With r2SCAN, we obtain for As substituting for Zn in wurtzite-stannite copper zinc silicon selenide (1 in every 4 substituted) a net spin magnetization integrated over the cell of 1 μ_B and a maximum local spin moment of 0.370 μ_B.

With HSE12s, we obtain for a neutral Ag vacancy in AgNiO$_{4}$Pt in Imma (simulation box of 28 atoms) a net spin magnetization integrated over the cell of 3 μ_B and a maximum local spin moment of 1.305 μ_B.

Calculations on Ag substituting for Sn in TlSnGaF6 in P3 (1 in 6) with r2SCAN yield a net spin magnetization integrated over the cell of 1 μ_B and a maximum local spin moment of 0.229 μ_B.

Calculations on C substituting for N in HNRa in I4mm (1 in every 8 substituted) with PBEsol+SOC yield a net spin magnetization integrated over the cell of 0.990 μ_B, a maximum local spin moment of 0.330 μ_B and a largest magnitude of the atomic orbital moment μ$_{L}$ of 0.065 μ_B.

Calculations on Al substituting for Pb in TiPdPb in F-43m (1 in 8) with r2SCAN (remark: doubtful) yield a net spin magnetization integrated over the cell of 0.407 μ_B and a maximum local spin moment of 0.088 μ_B.

Calculations on Gd substituting for Ti in tetragonal strontium titanate (1 in every 8 substituted) with TASK yield a net spin magnetization integrated over the cell of 6 μ_B and a maximum local spin moment of 6.611 μ_B.

Calculations on Li substituting for Au in AlAu$_{2}$Zr$_{3}$ in Fd$\bar{3}$m (1 in every 8 substituted) with r2SCAN+D3(BJ) (remark: doubtful: the moment doesn't fit the electron count, so bands are partly filled on this k-mesh) yield a net spin magnetization integrated over the cell of 0.963 μ_B and a maximum local spin moment of 0.193 μ_B.

With WC, we obtain for Fe substituting for Si in silica in I$\bar{4}$2d (doped with 25% iron) a net spin magnetization integrated over the cell of 4 μ_B.